Zn3Ga3Sb2AsS3 (Cm, no. 8) | PBEsol+D3(BJ) (remark: doubtful: it includes the strain energy of another functional's geometry) | E_mix (ref. ZnGaAsS and ZnGaSbS, both R3m) 1.874 meV per atom